First-principles data

| crystal | symmetry | theory | remark | result |
|---|---|---|---|---|
| Rh₃Cr | Pm-3m | HSE | doubtful | density of states within about 0.2 eV of the Fermi level 0.659 states/eV per atom; spin polarisation near the Fermi level 14.12 %; largest spin moment on one atom 3.290 μB |
| Au₂Pd₃Ba | P6/mmm | WC | - | density of states within about 0.2 eV of the Fermi level 0.621 states/eV per atom |
| InAl₇ | Fm-3m | r²SCAN | - | density of states within about 0.2 eV of the Fermi level 0.394 states/eV per atom |
| quaternary Heusler CoFeCrGe | F-43m | r²SCAN | - | density of states within about 0.2 eV of the Fermi level 0.534 states/eV per atom; mean Fermi velocity 2.056 10⁵ m/s; spin polarisation near the Fermi level 94.36 %; largest spin moment on one atom 2.069 μB |